DFT results

* amorphous HfO2 with 6.7 OH per nm², reaction O-H* + Y(MeCp)3 → O-Y(MeCp)2* + MeCpH (Y(MeCp)3 = tris(methylcyclopentadienyl)yttrium) at a full inhibitor layer of butanethiol (bound by BuSH + OH* → C4H9S* + H2O; 3.3 per nm²), 1.19 nm² cell: rev-vdW-DF2//r2SCAN+rVV10 (remark: not checked against measurements; a spectator ligand has slipped on or left its metal; a surface atom is drawn up, over an unknown barrier; an unconfirmed saddle; crowded by its periodic images; one patch of a glass that a learned potential made) transition-state energy relative to the adsorbed state 2.17 eV
* OH-terminated amorphous SiO2 (4.1 OH nm⁻²), reaction O-H* + AlH3(NMe3) → O-AlH2(NMe3)* + H2 (AlH3(NMe3) = trihydrido(trimethylamine)aluminium) at a full inhibitor layer of (dimethylamino)trimethylsilane (bound by SiMe3(NMe2) + H* → SiC3H9* + C2H7N; 2.8 per nm²), less one molecule per cell,, 1.45 nm² cell: ωB97M-V//r2SCAN+rVV10 (remark: not checked against measurements; one patch of a glass that a learned potential made; the slab has a lower form) apparent barrier (transition state vs. separated reactants) 0.23 eV, transition-state energy relative to the adsorbed state 0.90 eV, shift of the transition-state energy by the inhibitor, inhibited less uninhibited surface, each at its best site 0.81 eV, reaction energy from the separated reactants to the adsorbed products -1.68 eV, ΔE, separated reactants → separated products -1.82 eV
* bare Cu(111), reaction CoCp(CO)2 → Co(C5H5)(CO)* + CO* (CoCp(CO)2 = dicarbonyl(cyclopentadienyl)cobalt) at a full inhibitor layer of acetylacetone (enol) (bound by Hacac → C5H7O2* + ½ H2; 2.7 per nm²), less one molecule per cell,, 1.48 nm² cell: rev-vdW-DF2//r2SCAN+rVV10 (remark: not checked against measurements; an unconfirmed saddle; the inhibitors move aside, over an unknown barrier) apparent barrier (transition state vs. separated reactants) -0.62 eV, transition-state energy relative to the adsorbed state 0.25 eV, shift of the transition-state energy by the inhibitor, inhibited less uninhibited surface, each at its best site -0.02 eV
* pristine W(110), reaction Mo(NMe2)4 → C8H23MoN4* + H* (by C-H scission; Mo(NMe2)4 = tetrakis(dimethylamido)molybdenum) at a full inhibitor layer of aniline (bound by aniline → C6H6N* + ½ H2; 2.7 per nm²), 1.48 nm² cell, gas at 10 Pa: transition-state theory on r2SCAN+rVV10 (remark: not checked against measurements; assumes that the H is carried off; the inhibitors move aside, over an unknown barrier; with estimated vibrations) common logarithm of the net per-site reaction rate in s⁻¹ at 150 °C, competition from other reactions ignored -8.2, common logarithm of the net per-site reaction rate in s⁻¹ at 250 °C, competition from other reactions ignored -7.8, common logarithm of the net per-site reaction rate in s⁻¹ at 350 °C, competition from other reactions ignored -7.5
* pristine cubic TaN(100), distorted, reaction [C2H5O]* + HfCl4 → Cl* + [C2H5O]HfCl3 at a full inhibitor layer of ethanol (bound by EtOH → C2H5O* + ½ H2; 7.8 per nm²), less one molecule per cell,, 1.54 nm² cell: rev-vdW-DF2//r2SCAN+rVV10 (remark: not checked against measurements; its electronic state is in doubt; the ideal slab's distortion is peculiar to this cell) ΔE, separated reactants → separated products -0.13 eV
* clean TiN(100), bis(ethylcyclopentadienyl)ruthenium adsorbed on a full inhibitor layer of butylsilane (bound by SiH3(nBu) → SiC4H11* + ½ H2; 5.6 per nm²), less one molecule per cell,, 1.78 nm² cell, gas at 10 Pa: transition-state theory on rev-vdW-DF2//r2SCAN+rVV10 (remark: not checked against measurements; with estimated vibrations) log10(equilibrium coverage) of the molecularly adsorbed species at 250 °C, as a fraction of sites and with reactions neglected -9.8
* amorphous MoO3 with 4.1 OH per nm² (a model of molybdenum's native oxide), reaction O-H* + MoO2Cl2 → O-MoO2Cl* + HCl at a full inhibitor layer of pyridine (bound by pyridine → C5H4N* + H*; 2.0 per nm²), less one molecule per cell,, 1.46 nm² cell: optB88-vdW//r2SCAN+rVV10 (remark: not checked against measurements; a structure isn't fully relaxed; one patch of a glass that a learned potential made) reaction energy from the separated reactants to the adsorbed products -1.28 eV
* amorphous WO3 with 4.1 OH per nm² (a model of tungsten's native oxide), carrying the product of O-H* + Ru(dmbd)(CO)3 → O-Ru(CO)3(dmbd·H)*, H2 adsorbed, 1.46 nm² cell, gas at 10 Pa: transition-state theory on HSE06-D3(BJ)//r2SCAN+rVV10 (remark: not checked against measurements; one patch of a glass that a learned potential made) log10(equilibrium coverage) of the molecularly adsorbed species at 250 °C, as a fraction of sites and with reactions neglected -7.3
* pristine Ru(10-10), reaction Ru(EtCp)2 → Ru(EtCp)* + EtCp* (Ru(EtCp)2 = bis(ethylcyclopentadienyl)ruthenium), 0.92 nm² cell, gas at 10 Pa: transition-state theory on optB88-vdW//r2SCAN+rVV10 (remark: r2SCAN+rVV10 missed its lab check on sticking probabilities; a higher saddle may lie on the way; crowded by its periodic images; its electronic state is in doubt; r2SCAN+rVV10's magnetism here may be an artefact; the adsorbed molecule has a nearly broken bond; the saddle may be that of another motion; with estimated vibrations) lg(k/s⁻¹) for the reaction starting from the adsorbed state, 250 °C 6.8
* Mo(110), with half a layer of O in threefold hollows (2×1), reaction [C6H6N]* + Hf(NMe2)4 → NMe2* + [C6H6N]Hf(NMe2)3 (Hf(NMe2)4 = tetrakis(dimethylamido)hafnium) at a full inhibitor layer of aniline (bound by aniline → C6H6N* + ½ H2; 3.9 per nm²), 1.82 nm² cell, gas at 10 Pa: transition-state theory on rev-vdW-DF2//r2SCAN+rVV10 (remark: not checked against measurements; from a constrained structure, not a true saddle; with estimated vibrations) lg(k/s⁻¹) for the reaction starting from the adsorbed state, 250 °C -29.6
* OH-covered wurtzite CoO(0001) (5.7 bridging OH/nm²) as a model for the native oxide on Co, reaction [C2H5O]* + Hf(NMe2)4 → NMe2* + [C2H5O]Hf(NMe2)3 (Hf(NMe2)4 = tetrakis(dimethylamido)hafnium) at a full inhibitor layer of ethanol (bound by EtOH + OH* → C2H5O* + H2O; 5.7 per nm²), less one molecule per cell,, 1.40 nm² cell: optB88-vdW//r2SCAN+rVV10 (remark: not checked against measurements; other bonds change too; this method nearly closes the oxide's gap) ΔE, separated reactants → separated products 0.10 eV
* amorphous TiO2 with 4.1 OH per nm² after the reaction O-H* + MoO2(acac)2 → O-MoO2(acac)* + Hacac, reaction MoO2(acac)* + H2 → MoHO2* + Hacac, 1.46 nm² cell: HSE06-D3(BJ)//r2SCAN+rVV10 (remark: not checked against measurements; a higher saddle may lie on the way; one patch of a glass that a learned potential made; the precursor's own reaction is doubtful) transition-state energy relative to the adsorbed state 1.55 eV, apparent barrier (transition state vs. separated reactants) 1.40 eV
* hydroxylated hexagonal La2O3(0001) (10.0 OH/nm²), reaction Ru(tmm)(CO)3 → Ru(tmm)(CO)2* + CO (Ru(tmm)(CO)3 = tricarbonyl(trimethylenemethane)ruthenium) at a full inhibitor layer of aniline (bound by aniline + OH* → C6H6N* + H2O; 3.3 per nm²), 1.20 nm² cell: ωB97M-V//r2SCAN+rVV10 (remark: not checked against measurements; from a constrained structure, not a true saddle; the slab has a lower form; the surface has many forms, and lower ones may exist) apparent barrier (transition state vs. separated reactants) 3.03 eV, transition-state energy relative to the adsorbed state 3.80 eV, shift of the transition-state energy by the inhibitor, inhibited less uninhibited surface, each at its best site 2.23 eV
* amorphous Al2O3 with 7.2 OH per nm², WF6 adsorbed on a full inhibitor layer of (dimethylamino)trimethylsilane (bound by SiMe3(NMe2) + H* → SiC3H9* + C2H7N; 2.7 per nm²), 1.11 nm² cell, gas at 10 Pa: transition-state theory on HSE06-D3(BJ)//r2SCAN+rVV10 (remark: not checked against measurements; one patch of a glass that a learned potential made; the slab has a lower form; with estimated vibrations) log10(equilibrium coverage) of the molecularly adsorbed species at 400 °C, as a fraction of sites and with reactions neglected -9.1